First-principles data

formula  symmetry  case  method  softest optical mode frequency at q = 0 (negative if unstable) [cm⁻¹]
trigonal FrRbAg2Te2  P-3m1  at 4.5 GPa  DFT-HSE06  48.84